Cu1 Pd2 Sc1 (space group I4/mmm, tetragonal), (100) surface, film thickness 10.1 Å | MACE-MPA-0 (machine-learned potential) | surface energy per unit area 1.44 J m⁻²
tetragonal barium tungsten oxide, (001) surface, film thickness 9.4 Å | r2SCAN | surface energy per unit area 0.45 J m⁻²
PdPtGe (space group I-4m2), (100) surface, 6.0 Å film | HSE06 (remark: doubtful: it includes the strain energy of another functional's geometry) | surface energy per unit area 1.15 J m⁻²
Al2 W1 Zn1 (space group I-4m2, tetragonal), (100) surface, film thickness 3.7 Å | HSE06 (remark: doubtful: it includes the strain energy of another functional's geometry) | surface energy per unit area 2.27 J m⁻²
RuPt5 (space group P4/mmm), (110) surface, 7.7 Å film | HSEsol (remark: doubtful: it includes the strain energy of another functional's geometry) | surface energy per unit area 2.53 J m⁻²
Cs2UBr6 (space group Fm-3m), (111) surface, 12.7 Å film | rVV10+U (remark: doubtful: it includes the strain energy of another functional's geometry) | surface energy per unit area -0.29 J m⁻²
As2 Ca1 La2 (space group P4/mbm, tetragonal), (100) surface, film thickness 8.0 Å | PET-OMat-S (machine-learned potential) | surface energy per unit area 1.05 J m⁻²
Np2Pt2In (space group P4/mbm), (100) surface, 7.6 Å film | vdW-DF2 (remark: not the ground state; doubtful: it includes the strain energy of another functional's geometry) | surface energy per unit area 1.00 J m⁻²